Calculated properties

compound; system; method; remark; result
amorphous ternary oxide containing indium and gallium in a mole ratio of 3 to 1; "In atom (bonded to 6 O; 3.76 Å from the defect) at an O vacancy (charge 0; the missing O was bonded to 3 In; nearest metals In at 1.7 Å, In at 2.0 Å, In at 2.1 Å, In at 3.7 Å and In at 3.7 Å)"; LAK on r2SCAN geometries; "such values missed their lab check, which had only other elements; a learned potential made the glass; the structure isn't a minimum in HSE06; it may ionize in a larger cell"; ¹¹⁵In NQCC (C_Q) 174 MHz
amorphous InGaZnO4; In atom (bonded to 5 O at 2.06 to 2.27 Å), defect-free, quenched sample 6; r2SCAN with semicore states; "such values missed their lab check, which had only other elements; a learned potential made the glass"; ¹¹⁵In NQCC (C_Q) -200 MHz
amorphous In-Ga-Zn oxide (In:Ga:Zn = 2:1:1); In atom (bonded to 6 O at 2.06 to 2.25 Å), defect-free, quenched sample 6; HSE06 on r2SCAN geometries; "such values missed their lab check, which had only other elements; a learned potential made the glass"; ¹¹⁵In NQCC (C_Q) -272 MHz
amorphous 3:1:2 indium-gallium-zinc oxide; "In atom (bonded to 5 O; to 6 O without the defect; 3.21 Å from the defect) at interstitial H (charge -1; as a hydroxyl; nearest metals In at 2.3 Å, In at 2.4 Å, In at 2.4 Å, In at 2.8 Å and In at 2.9 Å)"; r2SCAN; "such values missed their lab check, which had only other elements; a learned potential made the glass; it may ionize in a larger cell; metals trap two of the electrons, and in HSE06 such forms are almost never as stable as charge +1; the sign means little, as η is near 1"; "¹¹⁵In NQCC (C_Q) 162 MHz; asymmetry parameter of the nuclear quadrupole interaction 0.99"
amorphous 4:1:1 indium-gallium-zinc oxide; In atom (bonded to 6 O at 2.11 to 2.34 Å), pristine structure from quench run 1; r2SCAN with semicore states; "such values missed their lab check, which had only other elements; a learned potential made the glass; the sign means little, as η is near 1"; ¹¹⁵In NQCC (C_Q) 210 MHz
amorphous 3:1:1 indium-gallium-zinc oxide; In atom (bonded to 5 O at 2.03 to 2.31 Å), pristine structure from quench run 1; r2SCAN; "such values missed their lab check, which had only other elements; a learned potential made the glass"; "¹¹⁵In NQCC (C_Q) -234 MHz; asymmetry parameter of the nuclear quadrupole interaction 0.53"
amorphous 4:2:3 indium-gallium-zinc oxide; "In atom (neighbours O at 2.08, 2.13, 2.14, 2.16 and 2.18 Å; nearest metal In at 3.24 Å; 2.47 Å from the defect) at an O vacancy (charge +2; the missing O was bonded to 1 In, 1 Ga and 2 Zn; nearest metals Zn at 2.1 Å, In at 2.5 Å, Ga at 2.6 Å, Zn at 2.7 Å and Zn at 3.5 Å)"; r2SCAN; "such values missed their lab check, which had only other elements; a learned potential made the glass; includes a lasting rearrangement of the glass"; "¹¹⁵In NQCC (C_Q) 240 MHz; asymmetry parameter of the nuclear quadrupole interaction 0.34"
amorphous 1:1:2 indium-gallium-zinc oxide; In atom (bonded to 6 O at 2.13 to 2.23 Å), pristine structure from quench run 4; r2SCAN with semicore states; "such values missed their lab check, which had only other elements; a learned potential made the glass"; ¹¹⁵In NQCC (C_Q) -74 MHz
amorphous In-Ga-Zn oxide (In:Ga:Zn = 1:1:4); "In atom (bonded to 5 O; 3.74 Å from the defect) at an O vacancy (charge +2; the missing O was bonded to 1 In, 1 Ga and 1 Zn; nearest metals In at 2.3 Å, Zn at 2.5 Å, Ga at 2.7 Å, In at 3.4 Å and In at 3.5 Å)"; r2SCAN; "such values missed their lab check, which had only other elements; a learned potential made the glass"; "¹¹⁵In NQCC (C_Q) -150 MHz; asymmetry parameter of the nuclear quadrupole interaction 0.68"
amorphous ternary oxide containing indium and gallium in a mole ratio of 1 to 1; "In atom (bonded to 6 O; 3.30 Å from the defect) at interstitial H (charge -1; as a hydroxyl; nearest metals Ga at 2.5 Å, In at 2.6 Å, In at 2.8 Å, In at 2.9 Å and In at 3.0 Å)"; r2SCAN; "such values missed their lab check, which had only other elements; a learned potential made the glass; metals trap two of the electrons, and in HSE06 such forms are almost never as stable as charge +1; includes a lasting rearrangement of the glass"; "¹¹⁵In NQCC (C_Q) -93 MHz; asymmetry parameter of the nuclear quadrupole interaction 0.12"
amorphous ternary oxide containing indium and zinc in a mole ratio of 1 to 1; In atom (bonded to 6 O at 2.06 to 2.38 Å), pristine structure from quench run 1; r2SCAN; "such values missed their lab check, which had only other elements; a learned potential made the glass; the sign means little, as η is near 1"; "¹¹⁵In NQCC (C_Q) -69 MHz; asymmetry parameter of the nuclear quadrupole interaction 0.94"
amorphous 2:1:2 indium-gallium-zinc oxide; "In atom (bonded to 5 O; 3.81 Å from the defect) at an O vacancy (charge 0; the missing O was bonded to 3 In and 1 Ga; nearest metals Ga at 1.8 Å, In at 2.0 Å, In at 2.4 Å, In at 2.5 Å and Ga at 3.5 Å)"; r2SCAN; "such values missed their lab check, which had only other elements; a learned potential made the glass"; "¹¹⁵In NQCC (C_Q) 226 MHz; asymmetry parameter of the nuclear quadrupole interaction 0.45"
amorphous 1:2:1 indium-gallium-zinc oxide; In atom (bonded to 6 O at 2.10 to 2.22 Å), pristine structure from quench run 3; r2SCAN; "such values missed their lab check, which had only other elements; a learned potential made the glass"; "¹¹⁵In NQCC (C_Q) -153 MHz; asymmetry parameter of the nuclear quadrupole interaction 0.25"
amorphous In-Ga-Zn oxide (In:Ga:Zn = 10:1:1); "In atom (bonded to 6 O; 3.81 Å from the defect) at interstitial H (charge -1; as a hydroxyl; nearest metals In at 2.6 Å, Ga at 2.7 Å, In at 2.7 Å, In at 2.7 Å and In at 2.8 Å)"; LAK on r2SCAN geometries; "such values missed their lab check, which had only other elements; a learned potential made the glass; it may ionize in a larger cell; metals trap two of the electrons, and in HSE06 such forms are almost never as stable as charge +1"; ¹¹⁵In NQCC (C_Q) 198 MHz
amorphous 2:2:1 indium-gallium-zinc oxide; In atom (bonded to 5 O at 2.05 to 2.30 Å), pristine structure from quench run 5; HSE06 on r2SCAN geometries; "such values missed their lab check, which had only other elements; a learned potential made the glass"; ¹¹⁵In NQCC (C_Q) -176 MHz
amorphous 5:1:3 indium-gallium-zinc oxide; In atom (bonded to 5 O at 2.06 to 2.31 Å), pristine structure from quench run 3; r2SCAN; "such values missed their lab check, which had only other elements; a learned potential made the glass"; "¹¹⁵In NQCC (C_Q) 329 MHz; asymmetry parameter of the nuclear quadrupole interaction 0.27"